DFT results

[r²SCAN+rVV10] BiInSe2Te (R-3m) (remark: doubtful: it includes the strain energy of another functional's geometry): formation energy from the elements = -0.43 eV/atom
[HSEsol] monoclinic ferrocene (C10H10Fe), at 2 GPa: calculated energy gap = 4.87 eV
[PBEsol] AlIn4P4Sb (Imm2), +3% biaxial strain in the (001) plane, other dimensions held: 50th-percentile optical transition energy = 3.464 eV, E(ε) − E(0) = 19.41 meV per atom, mean in-plane stress σ_∥ (positive = tensile) = 3.764 GPa
[HSE06] GeO6PbTi2 (Fm-3m), at 8 GPa: calculated direct band gap = 2.947 eV
[HSE06] Al23Cr4 (P63/mmc) (remark: doubtful: it includes the strain energy of another functional's geometry): formation energy from the elements = 0.05 eV/atom
[HSE06] BiCdGaTe (R3m): mean density of states in a window of roughly ±0.2 eV centred on E_F = 0.018 states/eV per atom
[HSE12] BiBr3 (R-3): CBM effective mass = 0.71 m₀
[r2SCAN] Cr2N8Sr3 (R-3m): volume = 15.3 Å^3/atom
[r2SCAN] K2CuAuI6 (I4/mmm): volume = 39.3 Å^3/atom
[EAM (force field)] AgCu2Pt (P2/m): compression modulus = 127 GPa
[HSE06] ReS3Se3Sn2 (Cm): calculated energy gap = 0.00 eV
[rev-vdW-DF2] NbSnS2Se2 (P-3m1), +0.5% biaxial strain in the (0001) plane: mean density of states in a window of roughly ±0.2 eV centred on E_F = 0.384 states/eV per atom, E(ε) − E(0) = 0.461 meV per atom, mean in-plane stress σ_∥ (positive = tensile) = 0.751 GPa
[r²SCAN-L] Co2S2SeSn (C2/m): mean density of states in a window of roughly ±0.4 eV centred on E_F = 0.575 states/eV per atom
[r2SCAN] Hg3SSe2 (P3m1): volume = 28.5 Å^3/atom
[SCAN] chalcopyrite BCuSe2, at 3 GPa: volume = 16.3 Å^3/atom
[LDA] Sn3Te4 (R-3m), +1.5% biaxial strain in the (0001) plane: volume = 31.2 Å^3/atom
[N12] Hg3In2Mg3TlY3 (Imm2), +2.25% shear strain between [010] and [001]: mean density of states in a window of roughly ±0.4 eV centred on E_F = 0.336 states/eV per atom
[MACE-MPA-0 (machine-learned potential)] MnCr2Co3 (C2/m): formation energy from the elements = 0.02 eV/atom
[PBEsol] Ba2O9SrTiZr2 (P-3m1): formation energy from the elements = -3.35 eV/atom
[HSE06+D3(BJ)] monoclinic tetrathiafulvalene (C6H4S4), at 1.5 GPa (remark: doubtful): CBM effective mass = 1.16 m₀
[PBEsol] AgCl6RbSi (P312): volume = 28.7 Å^3/atom
[r2SCAN] ordered Si0.375Ge0.625O2 (P1), at 3 GPa: volume = 12.1 Å^3/atom
[PBEsol] Cu3ZnTe4 (P-43m): volume = 22.6 Å^3/atom
[r2SCAN] Ti2InSi (P4/mmm): ρ = 5.953 g cm⁻³, average nearest-neighbor distance = 2.729 Å, cell length a = 2.884 Å, c = 8.003 Å, mean Si-site bond distance (CN = 12) = 2.746 Å